Simulation summary

crystal	system	functional	remark	core-level Lu 4d binding-energy shift (relative to Lu on Hf's site at charge -1) [eV]	initial-state part of the Lu 4d shift (relative to Lu on Hf's site at charge -1) [eV]	final-state (screening) part of the Lu 4d shift (relative to Lu on Hf's site at charge -1) [eV]
monoclinic HfO₂	Si_Hf-Lu_Hf associate, charge -1, atom: Lu with 7 O at 2.12 to 2.32 Å, part of the defect	r2SCAN ΔSCF	such values missed their lab check, which had only other elements	0.41	0.37	0.04